Calculated properties

* sulvanite-type copper tantalum telluride(1 1 0) surface: r2SCAN γ_surf 0.53 J m-2
* Hf5Ge4 (Pnma), (021) surface: r2SCAN γ_surf 1.85 J m-2
* Zr3SiO(0 1 0) surface (Cmcm, orthorhombic): r²SCAN+rVV10 E_vac − EF 3.62 eV
* Fe2Ir (P4/mmm, tetragonal): r2SCAN shear modulus 100 GPa, Young's modulus 263 GPa
* aluminum tetraoxycarbide (Cmc21, orthorhombic): HSE06 calculated minimum direct energy gap 5.35 eV
* TiTaSe4(0 0 1) surface (P2/m, monoclinic): optB86b-vdW E_vac − EF 5.13 eV
* Hf3ZrN(2 0 -1) surface (Cm, monoclinic): r²SCAN+rVV10 γ_surf 2.42 J m-2
* Sr2Al3 (Fdd2): r2SCAN formation energy from the elements -0.23 eV per atom
* CuCd2AlTe4 (I-42m): HSE06 calculated band-gap energy 1.79 eV
* Pa3Ni4Si4 (Immm): r2SCAN K0 166 GPa
* chalcopyrite copper gallium diselenide(1 0 1) surface: r2SCAN γ_surf 0.47 J m-2
* UIrSn (P-62m, hexagonal): r²SCAN+rVV10 net spin moment 0.00 μ_B/atom
* NaSi2N3 (Cmc21): a search for hops corrected in HSE06 (with a learned potential, which alone relaxed some or all structures) Em (Cu_i, lowest-barrier path, HSE06) 0.83 eV
* C40 NbSi2 (P6222), interstitial He: OFR2 (remark: in a cell of 18 atoms) binding energy of an extra helium atom to the host lattice -3.57 eV, relaxation volume of one He interstitial 8.9 Å3
* CeSnOS2 (P4/nmm, tetragonal): r2SCAN K0 63 GPa
* Au3Zn (R2), neutral V_Zn defect: r2SCAN net moment change per monovacancy (ΔM_vac) 0.00 μ_B
* LaCoAl4 (Pmma, orthorhombic): r2SCAN crystal density 4.69 g/cc, decomposition energy (negative if stable) -2 meV per atom, cohesive energy 4.34 eV per atom, electronic DOS g(EF) 0.20 per eV per atom [measured: density = 4.61 g/cm³ (orthorhombic)]
* ordered Sc0.5Al0.5N (Pmc21, orthorhombic): r²SCAN+rVV10 crystal density 3.44 g/cc, decomposition energy (negative if stable) 210 meV per atom, cohesive energy 6.14 eV per atom
* K2GeTe3O12 (R-3m, rhombohedral): a fit to the RPA's screening (on r²SCAN's bands) screening wavenumber 1.37 Å⁻¹
* tetragonal strontium nickel molybdate(1 0 1) surface: r²SCAN+U E_ads(CO) on a metal or metalloid ion -0.65 eV
* Mg5CdO6 (C2/m): r²SCAN+rVV10 cell volume per atom 9.9 Å³ per atom
* RbYTe2 (P63/mmc, hexagonal): r²SCAN+rVV10 crystal density 4.85 g/cc, decomposition energy (negative if stable) -137 meV per atom, cohesive energy 4.20 eV per atom
* HfZr2O6 (Pnnm, orthorhombic), neutral V_O defect: r2SCAN net moment change per monovacancy (ΔM_vac) 0.00 μ_B
* Lu2FeC4 (Ibam, orthorhombic): r²SCAN+rVV10 formation energy from the elements -0.38 eV per atom